Computed values

## Li2Pd13 [P-1], (2 -1 0) surface plane
the study of adsorption in BEEF-vdW (on RPBE's structures) results
standard deviation of the hydrogen adsorption energy over the BEEF-vdW ensemble: 0.10 eV
standard deviation of the sulfur adsorption energy over the BEEF-vdW ensemble: 0.21 eV
BEEF-vdW error estimate for the adsorption energy of hydrogen relative to that of sulfur: 0.14 eV